DFT results

NH2(ads) → NH(ads) + H(ads) on the Mo(111) surface | harmonic transition-state theory on rev-vdW-DF2 (remark: this method missed its lab check on barriers) | log10 of the forward rate constant in s⁻¹ (200 °C) 4.3 | log10 of the forward rate constant in s⁻¹ (300 °C) 5.8 | log10 of the forward rate constant in s⁻¹ (400 °C) 6.8 | log10 of the backward rate constant in s⁻¹ (300 °C, per site at unit coverages) 2.2
wurtzite AlN co-doped with Sr (4.17% of cation sites) and Ge (4.17% of cation sites), stress-free, one quasi-random Al44Sr2Ge2N48 cell, single domain | HSE06 (remark: the same calculation in r2SCAN+rVV10 missed its lab check) | piezoelectric constant d33 5.6 pm/V | piezoelectric constant d31 -2.2 pm/V | piezoelectric constant d15 -3.3 pm/V | piezoelectric constant d33,f of a clamped film (along c) 4.22 pm/V
entrance-channel complex of the gas-phase HfI4 + SiH3NHSiH3 → Hf(N(SiH3)2)I3 + HI reaction, singlet; second reactant: a molecular model of an imide bridge; surface modeled: silicon nitride | r²SCAN-D4//ωB97X-D3(BJ) (remark: not checked against measurements) | enthalpy at 298 K relative to the separated reactants -37.1 kJ/mol
reaction Ru(EtCp)(dmpd)* → Ru(CH3C(CH)CHC(CH2)CH3)(EtCp)* + H* on Ru(10-15), dmpd: 2,4-dimethylpentadienyl | RPBE//rev-vdW-DF2 | activation barrier from the adsorbed reactant 0.37 eV | energy of the transition state relative to the gas-phase reactant -1.17 eV
cubic CoSi2 (space group Fm-3m, cubic), substitutional Mn on the Si site | r2SCAN (remark: not checked against measurements; it's magnetic in only some functionals) | formation energy relative to that of Mn's most stable site (extreme Co-rich limit, where a native defect costs no energy) 1.18 eV | formation energy relative to that of Mn's most stable site (extreme Si-rich limit, where a native defect costs no energy) 1.65 eV | formation energy relative to that of Mn's most stable site (chemical potentials midway between their two extremes) 1.42 eV
clean (110) facet of rutile-structured TiO2, ligand transfer O* + CCl4 → O-CCl3* + Cl*, which hands Cl to a top Ti atom (originally bonded to 5 O), 1.15 nm² cell | rev-vdW-DF2//r²SCAN+rVV10 (remark: not checked against measurements; sensitive to the slab's thickness; the saddle may be that of another motion) | activation barrier (from the adsorbed state) 1.10 eV | transition-state energy (relative to the separated reactants) 0.52 eV | overall barrier (largest rise from any state to a later one) 1.10 eV
alpha-Al2O3 (space group R-3c), La on Al's site, neutral, La relaxed off the site | PBEsol | distance from La to O (the 3 nearest O among the neighbors of La and of its starting site) 2.13 Å | stretching force constant between La and O (the 3 nearest O among the neighbors of La and of its starting site) 14.7 eV/Å² | distance from La to O (the 4th to 6th nearest O among the neighbors of La and of its starting site) 2.48 Å | stretching force constant between La and O (the 4th to 6th nearest O among the neighbors of La and of its starting site) 2.6 eV/Å²
the gas-phase insertion TiF4 + SiH2 → Ti(SiH2F)F3 | CCSD(T)//ωB97X-D3(BJ) (remark: the same calculation in ωB97M-V missed its lab check on transition metals' reaction enthalpies) | reaction enthalpy at 298 K -148.4 kJ/mol
amorphous indium gallium zinc oxide with an atomic ratio of In:Ga:Zn = 1:3:2, Ga atom (bonded to 4 O; 3.96 Å from the defect) at an O vacancy holding two H (charge 0; as two H on metals; the missing O was bonded to 2 Ga and 1 Zn; nearest metals Ga at 1.7 Å, Zn at 2.0 Å, Ga at 2.0 Å, Ga at 3.1 Å and In at 3.4 Å) | r2SCAN (remark: not checked against measurements; a learned potential made the glass; with the core hole its sign may differ) | initial-state Ga 1s binding-energy shift (relative to its element's mean in the defect-free film) 0.05 eV | initial-state Ga 1s binding-energy shift (relative to the same atom without the defect) -0.06 eV
amorphous indium gallium zinc oxide with an atomic ratio of In:Ga:Zn = 2:1:1, Zn atom (neighbours O at 1.89, 1.93, 2.03, 2.13 and 2.34 Å; nearest metal Ga at 2.86 Å; 4.34 Å from the defect) at interstitial H (charge 0; as H on metal; nearest metals Ga at 1.9 Å, Zn at 2.6 Å, Ga at 2.7 Å, Ga at 2.8 Å and In at 2.9 Å) | LAK on r²SCAN geometries (remark: a learned potential made the glass; the isotropic part lacks core polarization; this form is never the stable one in HSE06) | isotropic ⁶⁷Zn hyperfine coupling -6.6 MHz | principal ⁶⁷Zn hyperfine value (smallest in size) -5.4 MHz | principal ⁶⁷Zn hyperfine value (middle in size) -6.0 MHz | principal ⁶⁷Zn hyperfine value (largest in size) -8.4 MHz
0°-aligned H-MoTe2 bilayer undergoing interlayer slip from AbA BcB to AbA CaC, at -1% biaxial strain, sites lettered from the bottom, anions in capitals | HSE06-D3(BJ) on r²SCAN+rVV10 geometries (remark: not checked against measurements) | change in the electrostatic potential step (vacuum above minus below) 92.9 mV | switchable 2D polarization (half the magnitude of the change in the vertical dipole per area) 0.411 pC/m
Ta (space group Im-3m), in shear on (112) along [11-1], other stresses relaxed | r2SCAN (remark: this method missed its lab check; the functionals may not fail in the same way) | ideal shear strength (first peak of the true stress) 4.74 GPa | ratio of the ideal strength to the shear modulus 0.084
Si0.5Ge0.5(100)-(2×1), with one H on each dimer atom, surface Si atom (bonded to H, Si and Ge, and to N of the adsorbate; level with the adsorbate-free surface's top heavy atom) beside reacted Sn(NMe2)4 (split into C6H18N3Sn (on Ge) and C2H6N (on Si)), coverage 0.82 per nm² | r²SCAN on r²SCAN+rVV10 geometries (remark: one random arrangement of the alloy; other products may be lower) | Bader charge of Si (ground state) 1.56 e | Bader charge of Si (with the core hole, counting its charge) 0.63 e
the gas-phase dissociative ionization e⁻ + Co(CO)2(NO)(PH3) → Co(CO)2(NO)⁺ + PH3 + 2 e⁻ | B2GP-PLYP-D3(BJ)//ωB97X-D3(BJ) (remark: not checked against measurements) | thermochemical threshold energy at 0 K 8.76 eV
substrate-free HfO2 film with a thickness of 5 cation layers, cut parallel to the (111) plane of the polar Pca21 crystal, polar axis c, with 1 × (NH2⁻ added on the positive face and H⁺ added on the negative face) per 45 Å² cell | r²SCAN+rVV10 (remark: not checked against measurements) | mean bond length of O bound to 4 cations (at the polarization's positive face) 2.18 Å | mean Bader charge of O bound to 4 cations (at the polarization's positive face) -1.34 e
Al on Mo's site in a stack of monoclinic HfO2(010) between Mo(110) electrodes, in the electrode's outer plane at interface 1, at a site bonded to 10 Mo + 1 O, 9.4×10¹³ per cm² | r2SCAN (remark: one site in one model) | length of the Al atom's shortest bond, to O 1.93 Å | Bader charge of the Al atom 1.15 e